Calculated properties

Compound & Space group & Functional & Result \\
\hline
BaAg2CrS4 & I-42m & r2SCAN & m_n* parallel to the (001) plane 2.7 m₀; electron m* (∥ c) 1.7 m₀ \\
Gd4CoCl5 & C2/m & r2SCAN+rVV10 & electron effective mass m_e* along the b direction 0.99 m₀; conduction-band effective mass at 21° from [101] 7.4 m₀; conduction-band effective mass at 20° from [10−1] 14 m₀ \\
C13H12O4 & P21 & r2SCAN+rVV10 & electron effective mass m_e* along the b direction 5.8 m₀; electron mass 13° off the a-axis 48 m₀ \\
Al3Np(BO3)4 & C2 & r2SCAN & electron effective mass in a direction tilted 5 degrees from the c axis 12 m₀; effective electron mass at 5° to the a* axis 45 m₀ \\
Ba3CaTc2O9 & P-3m1 & r2SCAN & m_n* parallel to the (001) plane 2.4 m₀; electron m* (∥ c) 1.2 m₀ \\
Fr2ZnGe & Cmcm & r2SCAN & electron effective mass m_e* along the b direction 0.15 m₀; electron m* (∥ c) 0.16 m₀; electron mass parallel to the a-axis 0.16 m₀ \\
AsSe2 & C2/m & r2SCAN+rVV10 & electron effective mass m_e* along the b direction 0.17 m₀; electron mass 7° off the a-axis 0.25 m₀; m_e* (7° from c*) 0.80 m₀ \\
HfTi2O6 & C2/m & r2SCAN & electron effective mass m_e* along the b direction 0.92 m₀; effective electron mass at 28° to the a* axis 1.2 m₀; electron effective mass in a direction tilted 28 degrees from the c axis 9.6 m₀ \\
La2MnO6 & C2/c & r2SCAN+U & electron effective mass m_e* along the b direction 5.6 m₀; electron effective mass in a direction tilted 4 degrees from the c axis 9.2 m₀; effective electron mass at 4° to the a* axis 31 m₀ \\
Cs2Ho2PuS6 & C2/m & r2SCAN+rVV10 & electron mass parallel to the a-axis 20 m₀; electron effective mass m_e* along the b direction 44 m₀ \\
BaCd2AsP & P3m1 & r2SCAN+rVV10 & m_n* parallel to the (001) plane 0.12 m₀; electron m* (∥ c) 2.5 m₀ \\
Li8NbO6 & P-1 & r2SCAN & conduction-band effective mass at 27° from [110] 6.8 m₀; m_e* at 17° from b 11 m₀; m_e* (16° from c*) 23 m₀ \\
NaMgScBr6 & P-31c & r2SCAN+rVV10 & m_n* parallel to the (001) plane 7.7 m₀ \\
Ac2AgUS6 & R3 & r2SCAN+rVV10 & m_n* parallel to the (001) plane 2.7 m₀ \\
WO2F2 (tungsten difluoride dioxide) & Cc & r2SCAN+rVV10 & electron m* (∥ c) 0.39 m₀; electron effective mass m_e* along the b direction 1.2 m₀ \\
K-phase YSiO2N & C2/c & r2SCAN & electron mass 12° off the a-axis 0.51 m₀; electron effective mass m_e* along the b direction 0.53 m₀; m_e* (12° from c*) 0.65 m₀ \\
In2Ga3P3S3 & Pmm2 & r2SCAN & electron effective mass m_e* along the b direction 0.17 m₀; electron mass parallel to the a-axis 0.19 m₀; electron m* (∥ c) 0.22 m₀ \\
C13H12BrN3O4 & Cc & r2SCAN+rVV10 & electron m* (∥ c) 14 m₀ \\
K3FeO3 & C2/m & r2SCAN+U & effective electron mass at 3° to the a* axis 0.83 m₀; electron effective mass in a direction tilted 3 degrees from the c axis 0.97 m₀; electron effective mass m_e* along the b direction 1.1 m₀ \\
Ba2CaCrN4 & Pmmn & r2SCAN & electron mass parallel to the a-axis 0.54 m₀; electron effective mass m_e* along the b direction 1.1 m₀; electron m* (∥ c) 3.8 m₀ \\
rosiaite-type manganese antimonate & - & r2SCAN+U & m_n* parallel to the (001) plane 0.30 m₀; electron m* (∥ c) 0.40 m₀ \\
delafossite AuAlO2 & R-3m & r2SCAN & m_n* parallel to the (001) plane 1.2 m₀; electron m* (∥ c) 0.29 m₀ \\
(CH3NH3)2KRuBr6 & P-3m1 & r2SCAN+rVV10 & m_n* parallel to the (001) plane 2.9 m₀ \\
Hf3TiS8 & R-3m & r2SCAN+rVV10 & m_n* parallel to the (001) plane 0.61 m₀; electron m* (∥ c) 1.4 m₀ \\